{"formula": "triclinic C10H11CdNO8", "sg": "No. 2", "xc": "r²SCAN+rVV10 shifted to the HSE06 gap", "refractive index at 589 nm (at 23° from a)": 1.59, "refractive index at 589 nm (at 42° from c)": 1.87, "refractive index at 589 nm (at 47° from b)": 1.89}
{"formula": "monoclinic Y2CoF8", "sg": "No. 12", "xc": "r²SCAN+U shifted to the HSE06 gap", "refractive index at 589 nm (nearly perpendicular to the ab plane)": 1.51, "refractive index at 589 nm (along b)": 1.53, "refractive index at 589 nm (at 3° from a)": 1.56}
{"formula": "monoclinic Na2CeCu2S4", "sg": "No. 12", "xc": "r²SCAN shifted to the HSE06 gap", "refractive index at 589 nm (perpendicular to the ab plane)": 2.71, "refractive index at 589 nm (along b)": 2.87, "refractive index at 589 nm (along a)": 3.61}
{"formula": "orthorhombic BaAg2SiTe2S2", "sg": "No. 42", "xc": "r²SCAN+rVV10 shifted to the HSE06 gap", "refractive index at 589 nm (along a)": 2.87, "refractive index at 589 nm (along b)": 3.00, "refractive index at 589 nm (along c)": 2.75}
{"formula": "Cs2VTe3", "sg": "Cmcm", "xc": "r²SCAN+rVV10 shifted to the HSE06 gap", "refractive index at 589 nm (along a)": 2.54, "refractive index at 589 nm (along b)": 2.35, "refractive index at 589 nm (along c)": 2.91}
{"formula": "rhombohedral Rb2PbU3O12", "sg": "No. 166", "xc": "r²SCAN shifted to the HSE06 gap", "refractive index at 589 nm (across c)": 2.10, "refractive index at 589 nm (along c)": 2.18}
{"formula": "rhombohedral La2CoCrO6", "sg": "No. 148", "xc": "r²SCAN+U shifted to the HSE06 gap", "refractive index at 589 nm (across c)": 2.39, "refractive index at 589 nm (along c)": 2.34}
{"formula": "tetragonal RhAsO4", "sg": "No. 109", "xc": "r²SCAN shifted to the HSE06 gap", "refractive index at 589 nm (across c)": 2.60, "refractive index at 589 nm (along c)": 2.85}
{"formula": "triclinic C15H10BrClO2S", "sg": "No. 2", "xc": "r²SCAN+rVV10 shifted to the HSE06 gap", "refractive index at 589 nm (at 35° from c)": 1.80, "refractive index at 589 nm (at 55° from c)": 1.87, "refractive index at 589 nm (at 37° from b)": 2.02}
{"formula": "KInAs2O7", "sg": "P-1", "xc": "r²SCAN shifted to the HSE06 gap", "refractive index at 589 nm (at 55° from a)": 1.70, "refractive index at 589 nm (at 30° from b)": 1.70, "refractive index at 589 nm (at 33° from c)": 1.71}
{"formula": "KLiThSe3", "sg": "Cmcm", "xc": "r²SCAN+rVV10 shifted to the HSE06 gap", "refractive index at 589 nm (along a)": 2.56, "refractive index at 589 nm (along b)": 2.33, "refractive index at 589 nm (along c)": 2.48}
{"formula": "monoclinic VP4O12", "sg": "No. 15", "xc": "r²SCAN+U shifted to the HSE06 gap", "refractive index at 589 nm (nearly perpendicular to the bc plane)": 1.68, "refractive index at 589 nm (at 8° from c)": 1.78, "refractive index at 589 nm (along b)": 1.84}
{"formula": "tetragonal CaIn2Te4", "sg": "No. 97", "xc": "r²SCAN+rVV10 shifted to the HSE06 gap", "refractive index at 589 nm (across c)": 3.42, "refractive index at 589 nm (along c)": 3.95}
{"formula": "Ag2PdAuCl6", "sg": "P1", "xc": "r²SCAN+rVV10 shifted to the HSE06 gap", "refractive index at 589 nm (at 47° from b)": 2.30, "refractive index at 589 nm (at 15° from a)": 2.64, "refractive index at 589 nm (at 39° from c)": 3.74}
{"formula": "orthorhombic bismuth metasilicate", "sg": "No. 62", "xc": "r²SCAN shifted to the HSE06 gap", "refractive index at 589 nm (along a)": 2.16, "refractive index at 589 nm (along b)": 2.23, "refractive index at 589 nm (along c)": 2.14}
{"formula": "monoclinic BaV(AsO4)2", "sg": "No. 12", "xc": "r²SCAN+U shifted to the HSE06 gap", "refractive index at 589 nm (nearly perpendicular to the ac plane)": 1.88, "refractive index at 589 nm (at 14° from c)": 1.89, "refractive index at 589 nm (at 19° from a)": 1.96}